monoclinic SnPbGe2Si16 (No. 6) by PBE -> atomic volume 22.2 Å^3/atom